Relaxed structures from a DFT study of Ru substituting for Si at the Σ5 (310)[001] symmetric tilt grain boundary in fluorite CoSi2

They can include metastable forms and reference structures, such as a clean host or a free molecule. Learned potentials proposed many of the starting structures, and made any amorphous part.

A periodic cell (Co58RuSi115), relaxed in r2SCAN with the first 30 atoms held:
174
Lattice="10.6311 0 0 0 8.4046 0 0 0 24.8159" pbc="T T T"
Co 2.725 0.786 0.029
Si 3.656 7.072 0.006
Co 8.019 0.847 0.064
Si 0.061 6.964 0.959
Si 1.296 2.67 1.147
Si 9.299 2.707 1.142
Si 6.72 2.503 1.173
Si 3.938 2.69 1.153
Co 5.468 6.508 1.215
Co 7.831 4.404 1.833
Si 4.041 0.046 1.969
Si 6.635 0.032 1.978
Si 9.235 0.237 1.963
Si 1.421 0.259 1.953
Co 2.629 4.325 1.968
Co 8.079 4.057 22.852
Si 1.355 8.123 22.975
Si 9.35 8.109 22.986
Si 1.401 2.174 23.518
Si 9.254 2.189 23.509
Co 5.449 6.568 23.541
Si 6.733 2.352 23.583
Si 3.936 2.537 23.591
Co 0.077 6.292 23.7
Co 10.608 3.738 24.37
Si 6.377 4.64 24.621
Co 4.04 4.792 24.641
Si 8.87 5.306 24.746
Si 1.798 5.151 24.792
Si 7.248 7.15 24.793
Co 5.315 1.779 2.725
Co 10.61 1.856 2.805
Si 1.369 6 2.809
Si 9.254 6.004 2.776
Si 3.996 5.956 2.891
Si 6.665 5.998 3.016
Si 9.235 3.535 3.617
Co 2.673 7.724 3.63
Si 1.353 3.505 3.671
Si 3.988 3.473 3.683
Si 6.617 3.482 3.661
Co 7.992 7.73 3.673
Co 10.605 5.197 4.438
Si 1.335 1.002 4.481
Si 4.013 0.982 4.509
Si 6.62 0.982 4.521
Si 9.295 1.02 4.499
Co 5.318 5.136 4.61
Co 7.946 2.677 5.332
Si 1.333 6.863 5.289
Si 4.008 6.884 5.338
Si 9.301 6.877 5.333
Co 2.683 2.641 5.374
Si 6.638 6.888 5.382
Co 0.001 0.161 6.134
Si 1.343 4.364 6.121
Si 9.289 4.366 6.146
Co 5.311 0.167 6.246
Si 4.022 4.274 6.271
Si 6.633 4.311 6.289
Si 1.305 1.846 7.03
Si 9.318 1.877 7.017
Co 2.698 6.013 6.979
Co 7.973 6.045 7.035
Si 3.924 1.779 7.123
Si 6.7 1.813 7.088
Si 1.377 7.686 7.693
Co 0.019 3.599 7.833
Si 9.282 7.754 7.779
Si 3.978 7.71 7.935
Si 6.666 7.733 7.914
Co 5.329 3.401 8.079
Si 1.322 5.305 8.648
Si 3.988 5.184 8.683
Si 6.713 5.185 8.723
Si 9.409 5.355 8.662
Co 2.451 0.875 8.846
Co 8.086 0.996 8.814
Si 3.744 2.647 9.537
Si 1.271 2.723 9.535
Co 0.117 7.336 9.54
Si 9.396 2.737 9.55
Co 5.335 6.823 9.613
Si 6.897 2.837 9.693
Co 2.565 4.44 10.345
Si 6.641 0.109 10.366
Co 8.253 4.518 10.378
Si 3.97 0.159 10.504
Si 9.31 0.408 10.709
Si 1.458 0.399 10.9
Co 5.309 1.942 10.933
Si 3.937 6.054 11.149
Si 1.379 6.27 11.061
Si 9.29 6.397 11.062
Si 6.726 5.968 11.173
Co 0.016 2.148 11.412
Co 10.545 4.779 11.921
Si 4.199 3.668 12.105
Si 1.712 3.512 12.222
Co 6.636 3.634 12.201
Si 6.912 1.373 12.396
Si 8.863 3.329 12.377
Co 7.896 7.701 12.428
Co 2.703 7.468 12.454
Ru 2.161 1.495 13.35
Si 10.409 1.456 13.446
Co 5.045 1.888 13.494
Si 1.312 5.656 13.53
Si 6.675 5.744 13.537
Si 9.284 5.753 13.539
Si 3.937 5.832 13.569
Co 2.81 3.982 14.221
Si 4.022 8.365 14.25
Si 6.561 8.36 14.342
Co 7.944 4.103 14.374
Si 1.401 7.975 14.393
Si 9.178 8.122 14.387
Co 5.308 6.628 15.118
Si 6.575 2.439 15.178
Co 10.622 6.526 15.201
Si 1.37 2.495 15.33
Si 9.199 2.459 15.279
Si 3.995 2.416 15.369
Co 2.646 0.695 15.961
Co 7.915 0.706 16.02
Si 1.374 4.896 16.034
Si 3.998 4.933 16.044
Si 6.627 4.942 16.076
Si 9.251 4.901 16.071
Co 0.002 3.23 16.878
Co 5.321 3.264 16.945
Si 1.324 7.423 16.899
Si 3.993 7.447 16.866
Si 6.602 7.434 16.893
Si 9.281 7.432 16.889
Si 1.33 1.52 17.722
Si 3.974 1.531 17.735
Si 9.276 1.541 17.722
Si 6.63 1.556 17.741
Co 2.673 5.756 17.717
Co 7.943 5.775 17.75
Si 1.339 4.063 18.561
Si 3.979 4.076 18.61
Si 6.639 4.089 18.614
Si 9.272 4.06 18.553
Co 5.296 8.27 18.593
Co 10.628 8.266 18.554
Co 2.65 2.359 19.403
Co 7.963 2.383 19.428
Si 1.336 6.581 19.42
Si 9.297 6.592 19.42
Si 3.978 6.583 19.457
Si 6.641 6.603 19.465
Si 1.342 0.668 20.238
Si 9.298 0.699 20.22
Co 10.61 4.877 20.214
Si 4.001 0.719 20.299
Si 6.626 0.716 20.273
Co 5.301 4.896 20.327
Si 1.278 3.157 21.055
Si 3.914 3.24 21.099
Si 6.686 3.246 21.117
Si 9.325 3.173 21.084
Co 2.663 7.444 21.164
Co 8.019 7.47 21.157
Si 1.317 5.745 21.847
Si 6.727 5.709 21.893
Si 9.327 5.73 21.915
Co 10.629 1.369 21.956
Co 5.311 1.627 22.034
Si 3.952 5.663 22.053
Co 2.453 4.038 22.772
Si 4.024 8.315 22.779
Si 6.655 8.322 22.753

A periodic cell (Co58RuSi115), relaxed in r2SCAN with the first 30 atoms held:
174
Lattice="10.6311 0 0 0 8.4046 0 0 0 24.8159" pbc="T T T"
Co 2.725 0.786 0.029
Si 3.656 7.072 0.006
Co 8.019 0.847 0.064
Si 0.061 6.964 0.959
Si 1.296 2.67 1.147
Si 9.299 2.707 1.142
Si 6.72 2.503 1.173
Si 3.938 2.69 1.153
Co 5.468 6.508 1.215
Co 7.831 4.404 1.833
Si 4.041 0.046 1.969
Si 6.635 0.032 1.978
Si 9.235 0.237 1.963
Si 1.421 0.259 1.953
Co 2.629 4.325 1.968
Co 8.079 4.057 22.852
Si 1.355 8.123 22.975
Si 9.35 8.109 22.986
Si 1.401 2.174 23.518
Si 9.254 2.189 23.509
Co 5.449 6.568 23.541
Si 6.733 2.352 23.583
Si 3.936 2.537 23.591
Co 0.077 6.292 23.7
Co 10.608 3.738 24.37
Si 6.377 4.64 24.621
Co 4.04 4.792 24.641
Si 8.87 5.306 24.746
Si 1.798 5.151 24.792
Si 7.248 7.15 24.793
Co 5.314 1.773 2.719
Co 10.605 1.852 2.802
Si 1.351 5.988 2.816
Si 9.26 5.996 2.778
Si 3.972 5.965 2.869
Si 6.679 6.003 3
Si 6.614 3.476 3.65
Si 9.232 3.526 3.613
Co 2.653 7.71 3.63
Si 1.34 3.503 3.659
Si 3.98 3.465 3.665
Co 8 7.721 3.667
Co 10.595 5.178 4.442
Si 1.31 0.977 4.486
Si 3.996 0.973 4.488
Si 6.619 0.968 4.501
Si 9.305 0.998 4.501
Co 5.301 5.139 4.55
Co 2.656 2.633 5.335
Co 7.947 2.654 5.314
Si 1.317 6.85 5.316
Si 3.975 6.851 5.333
Si 9.297 6.858 5.342
Si 6.632 6.864 5.361
Si 1.31 4.335 6.141
Co 5.301 0.133 6.192
Co 10.618 0.132 6.158
Si 3.965 4.304 6.196
Si 6.64 4.32 6.209
Si 9.29 4.333 6.156
Si 1.319 1.803 7.012
Si 6.641 1.807 7.049
Si 9.271 1.81 7.021
Co 2.647 6.002 7.009
Co 7.964 6.022 7.014
Si 3.956 1.792 7.052
Co 0.001 3.494 7.84
Si 1.319 7.684 7.806
Si 9.268 7.72 7.834
Co 5.306 3.49 7.894
Si 3.981 7.67 7.864
Si 6.612 7.674 7.886
Co 2.591 0.914 8.745
Si 3.929 5.136 8.697
Si 6.684 5.142 8.686
Si 1.303 5.192 8.667
Si 9.329 5.21 8.651
Co 7.949 0.948 8.764
Si 1.286 2.635 9.531
Si 9.308 2.627 9.486
Si 3.909 2.662 9.47
Co 10.627 6.981 9.512
Si 6.636 2.713 9.624
Co 5.297 6.769 9.613
Si 3.952 0.064 10.348
Si 6.593 0.07 10.368
Co 2.56 4.298 10.437
Co 8.127 4.338 10.357
Si 9.289 0.219 10.542
Si 1.262 0.22 10.561
Co 5.166 1.823 11.146
Si 3.884 6.019 11.149
Si 1.332 6.123 11.075
Si 9.251 6.154 11.079
Si 6.684 5.872 11.16
Co 10.556 2.021 11.289
Co 10.63 4.567 12.033
Co 6.546 3.628 12.234
Si 4.198 3.739 12.22
Si 8.794 3.207 12.347
Si 3.354 1.224 12.39
Si 7.008 1.345 12.385
Si 1.755 3.083 12.364
Co 2.575 7.531 12.396
Co 7.953 7.631 12.378
Si 1.321 5.689 13.538
Si 6.674 5.745 13.531
Si 9.327 5.742 13.541
Co 5.186 1.814 13.617
Si 3.921 5.913 13.556
Si 9.131 8.125 14.231
Co 2.797 4.06 14.253
Co 7.974 4.118 14.337
Si 1.507 8.099 14.263
Si 4.011 8.369 14.397
Si 6.596 8.362 14.361
Co 5.32 6.648 15.117
Si 1.519 2.535 15.215
Si 9.143 2.535 15.225
Co 0.023 6.586 15.211
Si 6.626 2.454 15.269
Si 3.995 2.418 15.393
Ru 0.007 0.809 15.643
Co 7.992 0.693 16.034
Si 1.387 4.907 16.041
Co 2.636 0.677 16.083
Si 4.034 4.938 16.052
Si 6.633 4.947 16.056
Si 9.291 4.918 16.059
Co 0.03 3.206 16.843
Si 1.416 7.33 16.908
Si 9.23 7.349 16.89
Si 4.027 7.434 16.919
Si 6.627 7.439 16.896
Co 5.333 3.264 16.971
Si 6.654 1.553 17.747
Co 2.716 5.724 17.741
Co 7.938 5.739 17.748
Si 4.004 1.545 17.781
Si 1.414 1.609 17.8
Si 9.234 1.617 17.778
Co 0.011 8.317 18.409
Si 9.302 4.067 18.536
Si 1.347 4.069 18.561
Si 4.012 4.076 18.649
Si 6.64 4.088 18.642
Co 5.333 8.275 18.604
Si 1.346 6.606 19.401
Si 9.313 6.62 19.391
Co 2.682 2.393 19.46
Co 7.965 2.407 19.454
Si 3.999 6.593 19.476
Si 6.663 6.602 19.469
Si 1.337 0.679 20.215
Si 9.329 0.706 20.188
Co 10.617 4.91 20.195
Si 4.017 0.722 20.304
Si 6.645 0.728 20.289
Co 5.319 4.918 20.36
Si 1.277 3.18 21.07
Si 9.337 3.193 21.09
Si 3.939 3.26 21.135
Si 6.685 3.257 21.136
Co 8.055 7.484 21.139
Co 2.649 7.456 21.155
Si 1.315 5.748 21.849
Co 0 1.368 21.939
Si 6.759 5.736 21.904
Si 9.337 5.727 21.912
Co 5.317 1.62 22.042
Si 3.94 5.683 22.06
Si 6.667 8.313 22.746
Co 2.452 4.048 22.784
Si 4.019 8.314 22.78

A periodic cell (Co58RuSi115), relaxed in r2SCAN with the first 30 atoms held:
174
Lattice="10.6311 0 0 0 8.4046 0 0 0 24.8159" pbc="T T T"
Co 2.725 0.786 0.029
Si 3.656 7.072 0.006
Co 8.019 0.847 0.064
Si 0.061 6.964 0.959
Si 1.296 2.67 1.147
Si 9.299 2.707 1.142
Si 6.72 2.503 1.173
Si 3.938 2.69 1.153
Co 5.468 6.508 1.215
Co 7.831 4.404 1.833
Si 4.041 0.046 1.969
Si 6.635 0.032 1.978
Si 9.235 0.237 1.963
Si 1.421 0.259 1.953
Co 2.629 4.325 1.968
Co 8.079 4.057 22.852
Si 1.355 8.123 22.975
Si 9.35 8.109 22.986
Si 1.401 2.174 23.518
Si 9.254 2.189 23.509
Co 5.449 6.568 23.541
Si 6.733 2.352 23.583
Si 3.936 2.537 23.591
Co 0.077 6.292 23.7
Co 10.608 3.738 24.37
Si 6.377 4.64 24.621
Co 4.04 4.792 24.641
Si 8.87 5.306 24.746
Si 1.798 5.151 24.792
Si 7.248 7.15 24.793
Co 5.316 1.773 2.721
Co 10.607 1.85 2.803
Si 1.353 5.987 2.817
Si 9.263 5.993 2.78
Si 3.978 5.961 2.874
Si 6.679 6.003 3.003
Si 9.235 3.523 3.615
Co 2.658 7.709 3.631
Si 1.346 3.499 3.663
Si 3.983 3.463 3.668
Si 6.619 3.474 3.654
Co 8.004 7.717 3.671
Co 10.6 5.175 4.447
Si 1.315 0.976 4.489
Si 4.005 0.968 4.493
Si 6.623 0.963 4.503
Si 9.312 0.994 4.506
Co 5.308 5.136 4.556
Co 2.666 2.628 5.342
Co 7.952 2.651 5.318
Si 1.327 6.843 5.317
Si 3.982 6.848 5.337
Si 9.301 6.852 5.349
Si 6.645 6.854 5.374
Si 1.323 4.332 6.142
Co 5.311 0.127 6.199
Co 10.63 0.122 6.162
Si 3.982 4.295 6.207
Si 6.645 4.316 6.218
Si 9.299 4.326 6.16
Si 1.333 1.792 7.022
Si 9.283 1.803 7.019
Co 2.66 5.996 7.013
Co 7.98 6.008 7.033
Si 3.965 1.786 7.062
Si 6.647 1.804 7.051
Co 0.014 3.487 7.834
Si 1.331 7.673 7.805
Si 9.283 7.712 7.838
Co 5.32 3.483 7.915
Si 3.996 7.662 7.876
Si 6.626 7.667 7.895
Si 3.942 5.132 8.701
Si 6.716 5.121 8.713
Si 1.315 5.183 8.673
Si 9.346 5.196 8.674
Co 2.598 0.899 8.764
Co 7.961 0.947 8.758
Si 3.916 2.648 9.482
Si 9.327 2.621 9.48
Co 0.016 6.986 9.529
Si 1.283 2.616 9.551
Si 6.657 2.699 9.645
Co 5.328 6.758 9.621
Si 3.981 0.052 10.356
Si 6.617 0.081 10.392
Co 2.566 4.281 10.437
Co 8.169 4.3 10.408
Si 9.306 0.193 10.496
Si 1.281 0.224 10.596
Si 3.905 5.999 11.146
Si 1.348 6.109 11.085
Si 9.27 6.147 11.092
Co 5.18 1.827 11.157
Si 6.708 5.858 11.172
Co 10.511 2.002 11.356
Co 10.616 4.558 12.026
Si 4.206 3.736 12.219
Si 1.744 3.054 12.336
Co 6.561 3.633 12.262
Co 7.991 7.659 12.345
Si 3.348 1.217 12.38
Co 2.612 7.505 12.389
Si 6.99 1.345 12.458
Si 8.802 3.188 12.483
Si 9.566 0.801 13.134
Si 1.306 5.65 13.539
Si 6.707 5.845 13.541
Co 5.143 1.85 13.623
Si 3.92 5.892 13.56
Si 9.317 5.885 13.568
Co 2.797 4.018 14.227
Si 1.494 8.033 14.248
Co 7.948 4.204 14.362
Si 3.999 8.377 14.387
Si 6.605 8.372 14.404
Co 5.294 6.661 15.119
Si 1.484 2.515 15.206
Si 9.055 2.558 15.225
Co 0.088 6.534 15.233
Si 6.582 2.5 15.267
Si 3.966 2.414 15.408
Ru 10.54 0.803 15.459
Si 1.389 4.878 16.034
Si 4.01 4.946 16.036
Co 2.586 0.678 16.065
Co 7.91 0.774 16.094
Si 6.605 4.972 16.073
Si 9.284 4.95 16.053
Co 0.007 3.186 16.815
Si 9.217 7.399 16.79
Si 1.4 7.347 16.915
Si 4 7.441 16.916
Si 6.617 7.463 16.895
Co 5.294 3.286 16.982
Co 2.7 5.718 17.738
Co 7.934 5.769 17.741
Si 3.977 1.545 17.775
Si 1.383 1.605 17.784
Si 6.613 1.579 17.766
Si 9.237 1.621 17.772
Co 10.627 8.322 18.408
Si 1.323 4.063 18.546
Si 9.291 4.077 18.518
Si 6.631 4.111 18.632
Co 5.305 8.28 18.607
Si 3.991 4.084 18.666
Co 7.954 2.421 19.449
Si 1.333 6.609 19.395
Si 9.306 6.633 19.367
Co 2.661 2.393 19.454
Si 3.983 6.595 19.473
Si 6.653 6.614 19.468
Si 1.326 0.682 20.208
Si 9.316 0.717 20.18
Co 10.607 4.912 20.183
Si 4.003 0.732 20.31
Si 6.635 0.733 20.282
Co 5.31 4.927 20.363
Si 1.266 3.184 21.068
Si 9.329 3.197 21.085
Si 3.928 3.26 21.131
Si 6.681 3.265 21.135
Co 8.052 7.49 21.135
Co 2.64 7.459 21.152
Si 1.306 5.747 21.839
Co 10.627 1.368 21.935
Si 6.761 5.739 21.904
Si 9.334 5.731 21.905
Co 5.315 1.625 22.039
Si 3.931 5.684 22.064
Si 6.666 8.316 22.745
Co 2.445 4.048 22.781
Si 4.017 8.316 22.778

A periodic cell (Co58RuSi115), relaxed in r2SCAN with the first 30 atoms held:
174
Lattice="10.6311 0 0 0 8.4046 0 0 0 24.8159" pbc="T T T"
Co 2.725 0.786 0.029
Si 3.656 7.072 0.006
Co 8.019 0.847 0.064
Si 0.061 6.964 0.959
Si 1.296 2.67 1.147
Si 9.299 2.707 1.142
Si 6.72 2.503 1.173
Si 3.938 2.69 1.153
Co 5.468 6.508 1.215
Co 7.831 4.404 1.833
Si 4.041 0.046 1.969
Si 6.635 0.032 1.978
Si 9.235 0.237 1.963
Si 1.421 0.259 1.953
Co 2.629 4.325 1.968
Co 8.079 4.057 22.852
Si 1.355 8.123 22.975
Si 9.35 8.109 22.986
Si 1.401 2.174 23.518
Si 9.254 2.189 23.509
Co 5.449 6.568 23.541
Si 6.733 2.352 23.583
Si 3.936 2.537 23.591
Co 0.077 6.292 23.7
Co 10.608 3.738 24.37
Si 6.377 4.64 24.621
Co 4.04 4.792 24.641
Si 8.87 5.306 24.746
Si 1.798 5.151 24.792
Si 7.248 7.15 24.793
Co 5.312 1.778 2.723
Co 10.603 1.855 2.805
Si 1.354 5.993 2.819
Si 9.253 6.002 2.781
Si 3.972 5.971 2.877
Si 6.67 6.006 3.009
Si 9.228 3.529 3.625
Co 2.65 7.721 3.636
Si 1.337 3.511 3.665
Si 3.976 3.472 3.674
Si 6.607 3.485 3.663
Co 7.992 7.732 3.673
Co 10.594 5.195 4.448
Si 1.307 0.993 4.496
Si 3.991 0.987 4.499
Si 6.609 0.979 4.518
Si 9.296 1.012 4.509
Co 5.29 5.151 4.57
Co 7.935 2.665 5.339
Si 1.313 6.869 5.325
Si 3.966 6.868 5.349
Si 9.294 6.88 5.342
Co 2.653 2.65 5.351
Si 6.613 6.889 5.368
Si 1.313 4.36 6.149
Co 5.285 0.157 6.219
Co 10.614 0.155 6.175
Si 3.963 4.318 6.229
Si 6.619 4.329 6.232
Si 9.272 4.359 6.151
Si 1.304 1.842 7.03
Si 9.264 1.833 7.042
Co 2.642 6.027 7.035
Co 7.945 6.049 7.001
Si 3.933 1.816 7.088
Si 6.636 1.82 7.09
Co 10.619 3.548 7.843
Si 1.32 7.713 7.805
Si 9.24 7.742 7.825
Co 5.29 3.497 7.95
Si 3.96 7.711 7.895
Si 6.603 7.709 7.937
Si 9.336 5.29 8.633
Si 1.286 5.245 8.697
Si 3.921 5.17 8.728
Si 6.648 5.195 8.671
Co 2.543 0.957 8.802
Co 7.954 0.951 8.818
Si 3.87 2.699 9.527
Si 9.284 2.66 9.47
Si 1.24 2.695 9.575
Co 5.285 6.819 9.639
Co 10.606 7.109 9.552
Si 6.674 2.736 9.682
Co 8.111 4.412 10.278
Si 3.973 0.124 10.365
Co 2.533 4.353 10.469
Si 6.611 0.146 10.554
Si 1.252 0.31 10.649
Si 9.164 0.287 10.704
Si 9.229 6.203 11.074
Si 1.365 6.25 11.083
Co 5.188 1.9 11.156
Si 6.656 5.865 11.163
Si 3.887 6.07 11.179
Co 10.488 2.078 11.363
Co 0.078 4.671 11.948
Si 8.79 3.494 12.211
Co 6.526 3.663 12.217
Si 4.202 3.814 12.281
Si 3.414 1.257 12.405
Si 1.757 3.095 12.383
Co 7.867 7.444 12.415
Co 2.622 7.567 12.467
Si 0.082 1.417 13.42
Ru 8.306 1.53 13.415
Co 5.323 1.756 13.547
Si 1.333 5.727 13.537
Si 9.347 5.669 13.534
Si 6.68 5.69 13.558
Si 3.902 5.918 13.591
Si 6.565 8.326 14.246
Co 7.979 4.04 14.335
Co 2.749 4.077 14.277
Si 9.186 7.964 14.363
Si 1.41 8.14 14.385
Si 4.028 8.359 14.375
Co 5.33 6.617 15.128
Si 1.418 2.442 15.224
Si 6.639 2.432 15.238
Co 0.02 6.54 15.205
Si 4.017 2.41 15.266
Si 9.292 2.487 15.348
Co 2.67 0.698 16.04
Co 7.982 0.688 15.958
Si 1.401 4.892 16.041
Si 4.021 4.92 16.05
Si 6.667 4.938 16.059
Si 9.288 4.908 16.063
Co 0.048 3.231 16.877
Co 5.339 3.256 16.915
Si 1.35 7.414 16.895
Si 4.03 7.44 16.901
Si 6.649 7.443 16.863
Si 9.315 7.425 16.899
Si 1.359 1.533 17.735
Si 4.01 1.546 17.733
Si 6.672 1.534 17.71
Si 9.316 1.527 17.717
Co 2.707 5.755 17.727
Co 7.972 5.768 17.742
Si 9.304 4.056 18.546
Si 1.376 4.063 18.565
Si 4.008 4.068 18.605
Si 6.66 4.082 18.594
Co 0.021 8.262 18.56
Co 5.348 8.27 18.591
Co 2.68 2.365 19.418
Co 7.986 2.373 19.402
Si 1.362 6.582 19.421
Si 9.316 6.587 19.42
Si 4.008 6.594 19.462
Si 6.67 6.593 19.459
Si 1.365 0.672 20.24
Si 9.318 0.695 20.217
Co 0 4.875 20.212
Si 4.026 0.711 20.287
Si 6.649 0.721 20.277
Co 5.325 4.89 20.315
Si 1.292 3.154 21.058
Si 3.935 3.245 21.105
Si 6.705 3.239 21.104
Si 9.333 3.175 21.075
Co 2.68 7.444 21.171
Co 8.035 7.471 21.15
Si 1.328 5.75 21.849
Si 6.735 5.713 21.89
Si 9.336 5.724 21.908
Co 0.002 1.371 21.956
Co 5.321 1.627 22.032
Si 3.969 5.662 22.045
Si 6.662 8.316 22.747
Co 2.462 4.041 22.771
Si 4.032 8.32 22.781

A periodic cell (Co58RuSi115), relaxed in r2SCAN with the first 30 atoms held:
174
Lattice="10.6311 0 0 0 8.4046 0 0 0 24.8159" pbc="T T T"
Co 2.725 0.786 0.029
Si 3.656 7.072 0.006
Co 8.019 0.847 0.064
Si 0.061 6.964 0.959
Si 1.296 2.67 1.147
Si 9.299 2.707 1.142
Si 6.72 2.503 1.173
Si 3.938 2.69 1.153
Co 5.468 6.508 1.215
Co 7.831 4.404 1.833
Si 4.041 0.046 1.969
Si 6.635 0.032 1.978
Si 9.235 0.237 1.963
Si 1.421 0.259 1.953
Co 2.629 4.325 1.968
Co 8.079 4.057 22.852
Si 1.355 8.123 22.975
Si 9.35 8.109 22.986
Si 1.401 2.174 23.518
Si 9.254 2.189 23.509
Co 5.449 6.568 23.541
Si 6.733 2.352 23.583
Si 3.936 2.537 23.591
Co 0.077 6.292 23.7
Co 10.608 3.738 24.37
Si 6.377 4.64 24.621
Co 4.04 4.792 24.641
Si 8.87 5.306 24.746
Si 1.798 5.151 24.792
Si 7.248 7.15 24.793
Co 5.312 1.772 2.72
Co 10.602 1.85 2.802
Si 1.345 5.983 2.82
Si 9.257 5.994 2.78
Si 3.972 5.964 2.872
Si 6.671 5.998 3.003
Si 9.223 3.519 3.618
Co 2.647 7.705 3.633
Si 1.336 3.5 3.659
Si 3.973 3.461 3.667
Si 6.609 3.474 3.653
Co 7.995 7.718 3.668
Co 10.587 5.171 4.447
Si 1.3 0.97 4.49
Si 3.99 0.967 4.488
Si 6.609 0.961 4.505
Si 9.297 0.996 4.503
Co 5.293 5.135 4.554
Co 2.649 2.627 5.336
Co 7.934 2.647 5.321
Si 1.308 6.842 5.322
Si 3.958 6.838 5.345
Si 9.283 6.847 5.344
Si 6.623 6.859 5.362
Si 1.297 4.322 6.143
Co 5.288 0.122 6.195
Co 10.601 0.12 6.16
Si 3.959 4.297 6.203
Si 6.619 4.307 6.219
Si 9.274 4.327 6.158
Si 1.305 1.791 7.007
Si 9.253 1.797 7.03
Co 2.627 5.983 7.027
Co 7.946 6.013 7.016
Si 3.948 1.785 7.053
Si 6.624 1.799 7.058
Co 10.617 3.478 7.837
Si 1.297 7.673 7.809
Si 9.247 7.711 7.836
Co 5.287 3.48 7.913
Si 3.965 7.657 7.868
Si 6.592 7.664 7.898
Co 2.581 0.904 8.728
Si 3.898 5.111 8.72
Si 6.665 5.136 8.689
Si 1.28 5.173 8.681
Si 9.31 5.193 8.652
Co 7.932 0.938 8.78
Si 1.265 2.611 9.528
Si 3.885 2.639 9.488
Si 9.307 2.607 9.512
Co 10.595 6.972 9.52
Si 6.613 2.7 9.644
Co 5.259 6.753 9.621
Si 3.911 0.059 10.365
Si 6.559 0.053 10.374
Co 8.11 4.323 10.351
Si 1.237 0.189 10.499
Co 2.517 4.249 10.483
Si 9.263 0.216 10.563
Si 1.305 6.108 11.07
Si 9.216 6.144 11.08
Co 5.143 1.809 11.165
Si 6.654 5.846 11.16
Si 3.85 6.006 11.169
Co 10.607 1.989 11.366
Co 10.625 4.557 12.003
Co 6.535 3.624 12.223
Si 8.797 3.177 12.334
Si 4.196 3.737 12.282
Si 7.014 1.335 12.375
Co 2.493 7.558 12.357
Co 7.905 7.601 12.362
Si 3.422 1.172 12.478
Si 1.725 3.111 12.484
Si 0.963 0.759 13.12
Si 6.663 5.72 13.531
Si 9.331 5.699 13.529
Si 1.306 5.788 13.545
Co 5.229 1.811 13.638
Si 3.856 5.992 13.571
Si 9.116 8.051 14.223
Co 2.804 4.11 14.27
Co 7.976 4.086 14.323
Si 6.585 8.363 14.356
Si 3.984 8.373 14.47
Co 5.328 6.646 15.117
Si 1.597 2.547 15.247
Si 9.172 2.52 15.218
Co 10.588 6.547 15.207
Si 6.648 2.452 15.286
Si 4.037 2.456 15.403
Ru 0.094 0.801 15.458
Co 8.034 0.69 16.012
Si 1.387 4.941 16.017
Si 9.29 4.9 16.045
Si 6.652 4.955 16.041
Si 4.051 4.953 16.065
Co 2.709 0.756 16.169
Co 0.042 3.193 16.82
Si 1.425 7.376 16.79
Si 6.646 7.443 16.889
Si 9.249 7.371 16.888
Si 4.035 7.453 16.925
Co 5.37 3.288 16.988
Si 6.679 1.553 17.737
Co 2.713 5.75 17.729
Co 7.957 5.742 17.74
Si 1.401 1.628 17.809
Si 4.046 1.577 17.806
Si 9.261 1.611 17.755
Co 0.027 8.321 18.402
Si 1.354 4.084 18.546
Si 9.32 4.066 18.522
Si 4.018 4.099 18.643
Co 5.361 8.281 18.606
Si 6.665 4.101 18.657
Co 7.986 2.407 19.445
Si 1.353 6.621 19.374
Si 9.327 6.625 19.384
Co 2.69 2.412 19.463
Si 4.006 6.605 19.471
Si 6.68 6.606 19.466
Si 1.348 0.69 20.214
Si 9.343 0.709 20.176
Co 10.625 4.914 20.186
Si 4.027 0.729 20.298
Si 6.659 0.738 20.293
Co 5.329 4.93 20.36
Si 1.28 3.187 21.069
Si 9.344 3.197 21.089
Si 3.948 3.271 21.136
Si 6.695 3.258 21.13
Co 2.654 7.462 21.15
Co 8.067 7.49 21.135
Si 1.32 5.754 21.839
Co 0.001 1.37 21.937
Si 6.769 5.742 21.905
Si 9.345 5.727 21.906
Co 5.32 1.625 22.04
Si 3.939 5.689 22.058
Si 6.671 8.314 22.744
Co 2.453 4.052 22.783
Si 4.021 8.318 22.779
